Calculations on the reaction Mo(CH2CHCH2)Cp(CO)2* → Mo(CH2CHCH2)Cp(CO)* + CO* on Mo(321) precovered with 1.8 (Cp) per nm² (supercell area of 1.67 nm²) with harmonic transition-state theory on r2SCAN+rVV10//rev-vdW-DF2 (remark: the same calculation in rev-vdW-DF2 missed its lab check on clean surfaces' barriers; may be too fast, as any rise to the separated fragments isn't counted) yield a log10 of the reaction probability per collision from the gas (300 °C, if the layer doesn't block it) of 0.0. With harmonic transition-state theory on r2SCAN+rVV10//rev-vdW-DF2, we obtain for the dissociation of adsorbed HCOOH to adsorbed HCOO and H on Ir(111) with 3.1 preadsorbed acetylacetonate ligands per nm² (1.61 nm² cell, acac: acetylacetonate) (remark: the same calculation in rev-vdW-DF2 missed its lab check on clean surfaces' barriers; the layer has a lower arrangement that the search missed; counts from the reactant's rearranged layer; the top may be too high, as its layer is in a higher form than the reactant's; the search may have missed a lower arrangement of the layer; any barrier to entering the layer is left out) a log10 of the reaction probability per collision from the gas (300 °C, if the layer doesn't block it) of -2.1.